Crystal & Symmetry & Case & Theory & Remark & Result \\
\hline
HfTi₂N₃ & C2/m & C2/m ordered phase & PET-OMat-S (machine-learned potential) & - & GH 143.3 GPa; modulus of elasticity (Hill average) 361.6 GPa; maximum zone-centre phonon frequency ω_max of the modelled cell 591.5 cm-1; E − E(Immm ordering) 2.621 meV/atom; Poisson's ratio from the Hill-averaged bulk and shear moduli 0.262; longitudinal sound speed in the polycrystalline material 7.260 km/s \\
CoNi₂Si₆ & I4/mmm & - & SCAN & doubtful: it includes the strain energy of another functional's geometry & ΔHf -0.4 eV/atom \\